- Al2Ca [Fd-3m, cubic], stoichiometric composition: RPBE + transition-state theory with r²SCAN vibrations (remark: the same calculation in r2SCAN missed its lab check on diffusion in compounds; a lower path may exist) -d ln D/d(1/k_BT) at 300 °C, D being the net-transport (not tracer) diffusivity of Al 1.93 eV, base-10 logarithm of the net-transport diffusion coefficient of aluminum, as distinct from its tracer value, in cm²/s at 100 °C -26.7, base-10 logarithm of the net-transport diffusion coefficient of aluminum, as distinct from its tracer value, in cm²/s at 300 °C -17.6, base-10 logarithm of the net-transport diffusion coefficient of aluminum, as distinct from its tracer value, in cm²/s at 400 °C -15.1
- wurtzite AlN [P63mc], Zr on Al's site, in its lowest form at each charge: HSE06 (remark: not checked against measurements) change in defect formation energy at -1.5% volumetric strain under hydrostatic deformation, charge state 0 190 meV, change in defect formation energy at +1.5% volumetric strain under hydrostatic deformation, charge state 0 -185 meV, strain-induced shift in formation energy under -2% in-plane biaxial strain on (001), charge state q = 0 535 meV, strain-induced shift in formation energy under +2% in-plane biaxial strain on (001), charge state q = 0 -524 meV, change in defect formation energy at -1% strain under uniaxial stress along [100] for charge state 0, most favorable orientation 74 meV, change in defect formation energy at +1% strain under uniaxial stress along [100] for charge state 0, most favorable orientation -118 meV
- β-ZrF4 (100) facet, ligand transfer F* + AlCl(CH3)2 → CH3* + AlFCl(CH3), which hands CH3 to a top Zr atom (originally bonded to 6 F; already with 2 CH3 in place of as many F), 1.54 nm² surface cell: HSE06-D3(BJ)//r²SCAN+rVV10 (remark: not checked against measurements; the ligand ends on another atom) ΔE (separated reactants → separated products) 1.30 eV, desorption energy of the gaseous reaction product 0.73 eV
- anatase-type TiO2, (001) film at +3% biaxial strain, space group P41212, the ideal anatase cell's axes a ≤ b: LDA (remark: the same calculation in r2SCAN+rVV10 missed its lab check; r2SCAN+rVV10 missed a lab check of how strain shifts anatase's soft mode) soft phonon frequency for polarization along a 163 cm^-1, soft-mode frequency ω_s in the b direction 163 cm^-1, frequency of the soft mode polarized along c 120 cm^-1, soft-mode fraction of the ionic dielectric constant along a 0.96, soft-mode fraction of the ionic dielectric constant along b 0.96, fractional soft-mode contribution to ε_ion along c 0.12
- amorphous SiO2 surface with an OH density of 4.1 nm⁻², reaction C2H3O2* + H2O → AcOH + OH* at a full inhibitor layer of acetic acid (bound by AcOH + OH* → C2H3O2* + H2O; 3.4 per nm²), 1.45 nm² supercell: HSE06-D3(BJ)//r²SCAN+rVV10 (remark: r2SCAN+rVV10 missed its lab check on layers' densities and losses; one patch of a glass that a learned potential made; the saddle covers only part of the step; the slab has a lower form) reaction barrier from the adsorbed state 0.57 eV, saddle-point energy relative to the isolated reactants 0.04 eV
- bare Ru(0001), bis(cyclopentadienyl)ruthenium adsorbed on a full inhibitor layer of (dimethylamino)trimethylsilane (bound by SiMe3(NMe2) → SiC5H14N* + ½ H2; 1.9 per nm²), 1.57 nm² cell: r²SCAN+rVV10 (remark: not checked against measurements) molecular ΔE_ads (negative for binding) -0.56 eV
- disilicon dinitride oxide [Cmc21, orthorhombic], fluorine substitutional on oxygen (FO), lowest-energy configuration for each charge state: HSE06 (remark: not checked against measurements) thermodynamic transition level ε(+1/-1) relative to the valence band maximum at a hydrostatic volumetric strain of -1.5% 3.862 eV, thermodynamic transition level ε(+1/-1) relative to the valence band maximum at a hydrostatic volumetric strain of +1.5% 3.901 eV, ε(+1/-1) − E_VBM at -2% biaxial (001) strain 3.840 eV, ε(+1/-1) − E_VBM at +2% biaxial (001) strain 4.002 eV, ε(+1/-1) − E_VBM under [100] uniaxial stress at -1% strain 3.856 eV, ε(+1/-1) − E_VBM under [100] uniaxial stress at +1% strain 3.890 eV
- CsCl-type ruthenium monosilicide, r2SCAN-optimized geometry: r²SCAN + Boltzmann transport with a constant mean free path (remark: not checked against measurements) orbital contribution to the transverse MR ratio (3-axis avg., B·λ = 100 T·nm) 2.6 %, orbital contribution to the transverse MR ratio (3-axis avg., B·λ = 1000 T·nm) 55 %, three-axis-averaged longitudinal orbital magnetoresistance at Bλ = 100 T·nm 2.0 %, three-axis-averaged longitudinal orbital magnetoresistance at Bλ = 1000 T·nm 27 %
- amorphous Si3N4 with 4.3 NH2 and 4.3 NH per nm², reaction [C4H10N]H* + RuO4 → [C4H10N]ORuO2(OH)* at a full inhibitor layer of butylamine (bound by BuNH2 → C4H11N*; 1.7 per nm²), less one molecule per cell,, 1.16 nm² cell: r²SCAN+rVV10 (remark: not checked against measurements; a higher saddle may lie on the way; a lower path may exist; an unconfirmed saddle; its edge-sharing tetrahedra may be unusually reactive; one patch of a glass that a learned potential made; the slab has a lower form) saddle-point energy relative to the isolated reactants 0.04 eV
- gas-phase reaction Hf(NMe2)(OMe)3 → Hf(OMe)3 + NMe2: a collision-limit estimate on ωB97M-V//PBE0-D3(BJ) (remark: not checked against measurements) upper bound on log10(k∞/s⁻¹) at 200 °C -20.7, upper bound on log10(k∞/s⁻¹) at 300 °C -13.5, upper bound on log10(k∞/s⁻¹) at 400 °C -8.4
- clean iridium (111) surface, reaction aniline → C6H6N* + H* (by C-H scission), 1.02 nm² periodic slab, gas held at 10 Pa: transition-state theory on optB88-vdW//r²SCAN+rVV10 (remark: r2SCAN+rVV10 missed its lab check on sticking probabilities; assumes that the H is carried off; with estimated vibrations) log10 of the net turnover frequency in s⁻¹ at 150 °C, neglecting competing reactions 0.0, log10 of the net turnover frequency in s⁻¹ at 250 °C, neglecting competing reactions 2.8, log10 of the net turnover frequency in s⁻¹ at 350 °C, neglecting competing reactions 4.2, log10 of the net turnover frequency in s⁻¹ at 450 °C, neglecting competing reactions 4.1
- am-Ga2O3, Ga atom (neighbours O at 1.84, 1.87, 1.90, 2.00 and 2.10 Å; nearest metal Ga at 2.91 Å; 1.99 Å from the defect) at an O vacancy (charge +1; the missing O was bonded to 3 Ga; nearest metals Ga at 1.7 Å, Ga at 2.0 Å, Ga at 2.3 Å, Ga at 3.1 Å and Ga at 3.2 Å): r2SCAN (remark: a learned potential made the glass; this form is never the stable one in HSE06) local s spin magnetization inside the PAW sphere 0.004 electrons, spin-up minus spin-down p occupancy of the atom's PAW sphere 0.009 electrons, spin-up minus spin-down d occupation in the atom's PAW sphere 0.007 electrons
- reaction HfF3(OH)(g) + e⁻ → HfF2(OH)(g) + F⁻(g): PBE0-D3(BJ)//ωB97X-D3(BJ) (remark: not checked against measurements) thermodynamic threshold (T = 0 K) 3.55 eV
- a-InGaZnO4 obtained at a quenching rate of 270 K ps⁻¹, Zn atom (neighbours O at 1.89, 1.94 and 2.07 Å; H at 1.71 Å; nearest metal Ga at 2.66 Å; 1.71 Å from the defect) at interstitial H (charge -1; as H on metal; nearest metals Zn at 1.7 Å, In at 1.8 Å, Zn at 2.9 Å, Ga at 3.2 Å and In at 3.4 Å): r²SCAN ΔSCF (remark: not checked against measurements; a learned potential made the glass; usually not the lowest form at this charge; includes a lasting rearrangement of the glass; without the cell's charged background, about 0.2 eV higher per unit of positive charge) Zn 2p binding energy relative to the average for zinc in the defect-free film 0.60 eV
- a 3-atom Ru cluster on bare β-Mo2N(001), lowest flat-lying form: PBEsol minimum Ru–Ru distance within the cluster 2.55 Å, min. distance to a surface nitrogen atom 1.92 Å, Bader charge transfer from the cluster to the support (positive when the cluster loses electrons) -1.07 e, total Hirshfeld spin moment of the cluster 0.0 μB, cluster–support adhesion energy, E_adh (gas-phase cluster fixed in the adsorbed geometry as reference, positive for binding) 12.82 eV
- gallium nitride, vacancy-iron pair (VN–FeGa), charge +1, spin 5/2, about Cs symmetry, nucleus: Ga with 4 N at 1.94 to 1.95 Å, 3.19 Å from the atom with the most spin, mean of 2 alike: r²SCAN on HSE06 geometries (remark: the isotropic part lacks core polarization; in a test radical the isotropic part was over 25% off the all-electron value) isotropic hyperfine parameter a(⁶⁹Ga) 9.19 MHz, Ga-69 dipolar hyperfine constant A_dip (A∥ = A_iso + 2A_dip) 1.34 MHz
- an O vacancy holding one H in amorphous In-W oxide (In:W = 14:1), charge -1, with H bonded to In at 1.99 Å, In at 2.00 Å, and 2.50 Å from the nearest O: r2SCAN (remark: a learned potential made the glass; this method's wavenumbers just missed their lab check) top harmonic frequency among the H vibrations 1166 cm^-1, Bader net charge on hydrogen -0.51 e
- Si–N bond cleavage in the silicon nitride cluster model Si(NH2)3-NHSiH3 by HF with acetic acid in aqueous solution, associative mechanism, 3 additional explicit waters, preformed etchant complex at 1 mol/L: PBE0-D3(BJ)/SMD//B3LYP-D4 (remark: this method missed its lab check; the change with temperature is unreliable; probably overstates the barrier, as another protonated group would leave first; ωB97M-V's Si-N barriers are far below those from measured etch rates) log10 of the Eyring rate constant per bond (s⁻¹) at 80 °C and 1 M preassociated etchant 8.3
- one Ca atom on free-standing monolayer 1H-TaS2 with two S vacancies, one in each face and as close as they can be, where it lands, in a periodic sheet of 46 atoms: rev-vdW-DF2 E_vac − E_F on the atom's side 4.87 eV
- amorphous In-Ga-Zn-O (In:Ga:Zn = 4:2:3), O atom (bonded to 2 Ga and 1 Zn; 2.55 Å from the defect) at an O vacancy holding one H (charge +1; as H on metal; the missing O was bonded to 2 In and 1 Ga; nearest metals Ga at 1.7 Å, In at 2.2 Å, In at 2.3 Å, Zn at 2.7 Å and Zn at 3.5 Å): r2SCAN (remark: such values missed their lab check; a learned potential made the glass) ¹⁷O QCC (C_Q) 3.61 MHz, EFG asymmetry parameter η 0.39
- α-Al2O3 [R-3c], C on O's site, charge +4, C relaxed off the site, like an interstitial beside a vacancy, no free-carrier scattering, 1e20 defects/cm³: HSE06 (partly with r²SCAN force constants) + T-matrix and Boltzmann transport (remark: the same calculation in r2SCAN missed its lab check on dopants that give free carriers) average mass-only phonon-defect scattering rate at 2 THz 0.0015 ns⁻¹, average mass-only phonon-defect scattering rate at 3 THz 0.0075 ns⁻¹, average mass-only phonon-defect scattering rate at 4 THz 0.023 ns⁻¹, average mass-only phonon-defect scattering rate at 6 THz 0.12 ns⁻¹, average mass-only phonon-defect scattering rate at 8 THz 0.26 ns⁻¹, average mass-only phonon-defect scattering rate at 12 THz 5.7 ns⁻¹
- amorphous In-Ga-Zn-O (In:Ga:Zn = 2:1:1), H atom (neighbours Zn at 1.76 Å (which has 2 O), In at 1.98 Å (5 O); nearest O at 2.57 and 2.75 Å) at an O vacancy holding one H (charge -1; as H on metal; the missing O was bonded to 2 In and 2 Zn; nearest metals Zn at 1.5 Å, In at 2.1 Å, In at 2.2 Å, Zn at 2.4 Å and In at 3.4 Å): r2SCAN (remark: such values missed their lab check, which had only other elements; a learned potential made the glass; it may ionize in a larger cell; metals trap two of the electrons, and in HSE06 such forms are almost never as stable as charge +1) ²H C_Q -0.030 MHz, EFG asymmetry parameter η 0.87
- tetragonal BTO [P4mm, tetragonal], zirconium substitutional on barium (ZrBa), best-case growth conditions for incorporation, μ_Zr = -2.26 eV and μ_Ba = -2.25 eV with the elemental standard states as zero: r²SCAN with HSE06 band edges + a hydrogenic model with r²SCAN's band mass (remark: the perfect host is probably unstable at 0 K; not checked against measurements) charge-state +1 formation energy (E_F at the VB maximum) -1.67 eV, charge-state 0 formation energy (E_F at the VB maximum) 1.63 eV
- amorphous In-Ga-Zn-O (In:Ga:Zn = 1:3:6), Zn atom (bonded to 4 O at 1.90 to 1.99 Å), quenched, defect-free, sample ID 4: LAK on r²SCAN geometries (remark: such values missed their lab check; a learned potential made the glass) ⁶⁷Zn NQCC (C_Q) -13.9 MHz